Computed values

## AlZnCu2Sc4 [No. 166], (11-20) surface plane, 4.6-Å-thick slab
HSE06 results
calculated VBM–CBM gap: 0.00 eV

## Sc3RhAl3Sn2 [P-62m], (10-10) surface, 18.0 Å film
r2SCAN+D3(BJ)+SOC results
calculated VBM–CBM gap: 0.00 eV

## BaMgZn2Ga2 [P-3m1]
PBEsol results
elastic stiffness c33: 83.45 GPa
elastic stiffness c44: 28.39 GPa
Voigt-Reuss-Hill Poisson ratio ν_VRH: 0.237
longitudinal sound speed in the polycrystalline material: 4.173 km s⁻¹
v_t (polycrystal): 2.449 km s⁻¹
θ_D^el: 290.6 K

## MnNaRb2F6, (100)-oriented film, approx. thickness 12 Å, H instead of the outermost F
HSE06 results
maximum local spin moment: 3.680 Bohr magnetons